First-principles data

| Formula | System | Theory | Remark | ⁶⁹Ga nuclear quadrupole coupling eQV_zz/h [MHz] | ∫(ρ↑ − ρ↓) dV over the atom's Voronoi cell [electrons] |
|---|---|---|---|---|---|
| hexagonal GaN | lithium-arsenic pair (Li_{Ga}–As_{N}), charge +1, spin 1/2, about C1 symmetry, nucleus: Ga with 4 N at 1.93 to 1.97 Å and 1 Li at 2.58 Å, 4.12 Å from the atom with the most spin | r2SCAN on HSE06 geometries | a lower, rearranged state exists | 7.64 | 0.002 |